Computed values

Q: What does r2SCAN give for Cd2 Ge3 O9 Zn1 (space group #147)?
A: The D_calc is 6.66 g/cm³, the energy relative to competing phases is 19 meV per atom and the atomisation energy per atom is 4.39 eV/atom.

Task: estimate the r2SCAN result for strontium metasilicate (SrSiO3) (space group #221).
Answer: D_calc 5.55 g/cm³, energy relative to competing phases 278 meV per atom and atomisation energy per atom 5.99 eV/atom
In the lab, SrSiO3 (hexagonal SrSiO3) shows a density of 3.65 g/cm³ (single crystal).

Q: What does r2SCAN give for Ga2 Zn1 Zr1 (space group #123)?
A: The D_calc is 7.44 g/cm³, the atomisation energy per atom is 3.74 eV/atom and the Fermi-level density of states is 0.223 per eV per atom.

Q: What does r2SCAN+rVV10 give for C3 Sn2 Zr5 (space group #166)?
A: The D_calc is 7.15 g/cm³, the energy relative to competing phases is -2 meV per atom, the atomisation energy per atom is 6.96 eV/atom and the Fermi-level density of states is 0.27 per eV per atom.